{"compound": "hydroxyl-covered monoclinic HfO2(-111) with OH densities of 2.3 nm⁻² (terminal) and 2.3 nm⁻² (bridging)", "system": "Hf atom (in C8H18HfO2; bonded to 2 O, and to 3 O of the surface) of the adsorbed product of the step O-H* + O-Hf(OtBu)3* → (O)2Hf(OtBu)2* + tBuOH (earlier: Hf(OtBu)4 binds at O-H and loses OtBu as tBuOH), 0.76 nm⁻² coverage", "method": "r²SCAN ΔSCF on r²SCAN+rVV10 geometries", "remark": "its lab check passed, but had no case like this; the product may have lower forms; less sure for a transition metal in a compound", "binding energy offset of the hafnium 4f7/2 photoemission peak from the substrate's own peak [eV]": -0.33, "initial-state contribution to the Hf 4f7/2 core-level shift relative to the substrate peak [eV]": -0.54, "Hf 4f7/2 XPS shift due to final-state effects, measured from the substrate's own peak [eV]": 0.21}
{"compound": "hydroxylated MgO(111) (13.1 bridging OH/nm²)", "system": "Hf atom (bonded to 4 N, and to O of the surface) of intact adsorbed Hf(NMe2)4, 1.09 nm⁻² coverage", "method": "PBEsol ΔSCF on r²SCAN+rVV10 geometries", "remark": "not checked against measurements; less sure for a transition metal in a compound", "Hf 4f7/2 BE shift vs. Hf coordinated by 4 N in a free TDMAH molecule [eV]": -1.46}
{"compound": "fluorinated α-Al2O3(1-102) (8.2 nm⁻² terminal F, 8.2 nm⁻² bridging F)", "system": "Hf atom (in Cl3Hf; bonded to 3 Cl, and to 2 F of the surface) of reacted HfCl4 (split into Cl3Hf (on F) and Cl (on Al)), 0.82 nm⁻² coverage", "method": "r²SCAN ΔSCF on r²SCAN+rVV10 geometries", "remark": "not checked against measurements; the surface is metastable, as it has a lower form; other products may be lower; less sure for a transition metal in a compound", "Hf 4f7/2 chemical shift referenced to the hafnium atom bonded to 4 Cl in the free HfCl4 molecule [eV]": 2.02, "Hf 4f7/2 initial-state shift vs. Hf bound to 4 Cl in HfCl4(g) [eV]": 2.56, "core-hole screening part of the Hf 4f7/2 CLS relative to Hf coordinated to 4 Cl in an isolated HfCl4 molecule [eV]": -0.54}
{"compound": "hydroxyl-terminated hexagonal La2O3(0001) with a surface OH density of 10.0 nm⁻²", "system": "Hf atom (in C9H24HfN3; bonded to 3 N, and to 2 O of the surface) of the adsorbed product of the step O-H* + Hf(NEtMe)4 → O-Hf(NEtMe)3* + HNEtMe, 0.83 nm⁻² coverage", "method": "r²SCAN ΔSCF on r²SCAN+rVV10 geometries", "remark": "not checked against measurements; one of several forms of this termination; the surface is metastable, as it has a lower form; the product may have lower forms; a little less sure, as it converged slowly; less sure for a transition metal in a compound", "ΔE_B(Hf 4f7/2) relative to Hf with 4 N nearest neighbors in gas-phase Hf(NEtMe)4 [eV]": -1.33, "screening contribution to the Hf 4f7/2 binding-energy shift relative to gas-phase tetrakis(ethylmethylamido)hafnium (Hf bonded to 4 N) [eV]": -0.71}
{"compound": "hydrogen-terminated germanium (111) with one hydrogen atom on each outermost germanium atom", "system": "Hf atom (in C6H18HfN3; bonded to 3 N, and to Ge of the surface) of the adsorbed product of the step Ge-H* + Hf(NMe2)4 → Ge-Hf(NMe2)3* + HNMe2, 0.80 nm⁻² coverage", "method": "PBEsol ΔSCF on r²SCAN+rVV10 geometries", "remark": "not checked against measurements; the product may have lower forms; less sure, as electrons probably drifted into a level that the hole pulls down; less sure for a transition metal in a compound", "Hf 4f7/2 BE shift vs. Hf coordinated by 4 N in a free TDMAH molecule [eV]": 0.03}
{"compound": "am-SiO2 with a surface F concentration of 4.1 at./nm²", "system": "Hf atom (bonded to 3 N and 5 C, and to O of the surface) of intact adsorbed HfCp(NMe2)3, 0.69 nm⁻² coverage", "method": "r²SCAN ΔSCF on r²SCAN+rVV10 geometries", "remark": "not checked against measurements; one small patch, and a learned potential made the glass; the surface is metastable, as it has a lower form; less sure for a transition metal in a compound", "shift in Hf 4f7/2 binding energy from that of Hf bound to 3 N and 5 C in tris(dimethylamido)cyclopentadienylhafnium vapour [eV]": 1.20, "initial-state part of the Hf 4f7/2 shift (relative to Hf bonded to 3 N and 5 C in gaseous HfCp(NMe2)3) [eV]": 1.76, "final-state (screening) part of the Hf 4f7/2 shift (relative to Hf bonded to 3 N and 5 C in gaseous HfCp(NMe2)3) [eV]": -0.56}
{"compound": "adsorbate-free Ta (110) facet", "system": "Hf atom (bonded to 3 N, H and C, and to Ta of the surface) of intact adsorbed HfCp(NMe2)3, 0.81 nm⁻² coverage", "method": "RPBE ΔSCF on r²SCAN+rVV10 geometries", "remark": "not checked against measurements; partly dissociated, with a bond stretched by over 18%; less sure for a transition metal in a compound", "core-level Hf 4f7/2 binding-energy shift (relative to Hf bonded to 3 N and 5 C in gaseous HfCp(NMe2)3, after adding the adsorbate-free surface's work function) [eV]": -0.49}
{"compound": "(-111)-oriented monoclinic ZrO2 after surface hydroxylation (4.5 × 10¹⁴ OH/cm² in bridging sites)", "system": "Hf atom (bonded to 4 N, and to 2 O of the surface) of intact adsorbed Hf(NMe2)4, 0.75 nm⁻² coverage", "method": "HSE06 ΔSCF on r²SCAN+rVV10 geometries", "remark": "not checked against measurements; a bond of the surface opens; less sure for a transition metal in a compound", "Hf 4f7/2 BE shift vs. Hf coordinated by 4 N in a free TDMAH molecule [eV]": 0.26}